Calculated properties

At the DFT (PBEsol) level, Sr2Ir5Ge4 (space group Fmmm) shows a N(E) within ~0.4 eV of EF of 0.366 states/eV per atom. According to HSE06 hybrid DFT, the (100) facet of Hf2Rh2In (space group P4/mbm) (thickness t = 3.8 Å) (remark: doubtful: it includes the strain energy of another functional's geometry) has a surface energy γ of 1.9 J m⁻².